Calculated properties

[r2SCAN on r2SCAN+rVV10 geometries] bare RuAl (110) substrate, O atom (bonded to S, and to Al of the surface) of intact adsorbed SO2, at a coverage of 1.00/nm²: Bader effective charge of oxygen in the ground state = -1.35 e, Bader charge on core-ionised O, counting the hole's positive charge = -0.85 e, ΔN_Bader of the adsorbate (core-hole state minus ground state, overestimates charge transfer) = 0.71
[rev-vdW-DF2] Ni-terminated (100) surface of δ-phase Ni₂Si with adsorbed H atoms (lattice axes b < a < c), 1.05 nm² surface supercell (remark: the surface itself rearranges; at best metastable in rev-vdW-DF2): Φ at 23.9 adsorbates per nm² = 5.10 eV, Δq_Bader per adsorbate (mean, negative for electron gain) at 23.9 nm⁻² = -0.27 e
[rev-vdW-DF2] clean Ru(0001), ordered monolayer of the thiol C11H25NS (R-SH → RS* + ½ H2, R = 11-aminoundecyl), 4.54 × 10¹⁴ molecules/cm², 2 per cell (remark: not checked against measurements): reaction energy per molecule relative to the uncoated surface and gas-phase molecules (negative = favorable) = -3.12 eV, SAM formation energy per area vs the unfunctionalized surface and gas-phase precursor (favorable when negative) = -14.2 eV/nm², work function of the bare surface = 5.34 eV
[ωB97M-V//ωB97X-D3(BJ)] the gas-phase dissociation Si(CH2tBu)F3⁻ → SiF3⁻ + CH2tBu (remark: not checked against measurements; the ion is at best metastable; a dipole-bound anion wouldn't show in this basis): energy change on dissociation at 0 K = 0.90 eV
[r2SCAN with HSE06 band edges] HfZrO4 [P21], In on Hf's site, an ordered alloy (remark: this method missed its lab check): maximum stable charge state = 1 e, lowest value of q among the stable charge states = -1 e
[DFT (r2SCAN)] amorphous In-Ga-O with In:Ga = 1:5, Ga atom (neighbours O at 1.83, 1.83 and 1.85 Å; nearest metal Ga at 2.84 Å; 1.91 Å from the defect) with the most spin in its sphere at an O vacancy (charge +1; the missing O was bonded to 4 Ga; nearest metals Ga at 1.9 Å, Ga at 2.2 Å, Ga at 2.3 Å, Ga at 2.4 Å and Ga at 3.5 Å) (remark: not checked against measurements; a learned potential made the glass; it may ionize in a larger cell; this method's Ga and In couplings were 30 to 70% too small in two measured radicals; the isotropic part lacks core polarization; this form is never the stable one in HSE06): isotropic hyperfine coupling a_iso of gallium-69 = 1894 MHz, ⁶⁹Ga hyperfine tensor principal component with the smallest absolute value = 1834 MHz, ⁶⁹Ga hyperfine principal value (intermediate in magnitude) = 1835 MHz, ⁶⁹Ga HFC tensor principal value of greatest magnitude = 2012 MHz
[DFT (r2SCAN)] interfacial Cl at coincident Rh(111)/Ti(0001), on the Rh site 1.1 Å from the interface, 1 solute atom per 1.00 nm², 16:13 surface cell match, 13.9° rotation, Ti strained by 1.6% and 1.6% (remark: not checked against measurements; an idealized interface, with no sites tried inside the Ti; a lower, rearranged form isn't counted): energy change on moving the solute from a substitutional site in bulk Rh to the segregation site = -0.84 eV
[HSE06-D3//r2SCAN+rVV10] AlMe3-adsorbed Si(111) slab with one F atom on each top Si atom, molecular adsorption, coverage 0.87 nm⁻² (remark: not checked against measurements; an idealized termination; counts from the monomer, though the vapour can be largely dimers): adsorption energy (negative if bound) = -0.43 eV